Formula, Space group, System, Theory, Work function Φ [eV]
Cu2Ti2O, "P-3m1, #164", (0001) slab, r2SCAN meta-GGA, 3.98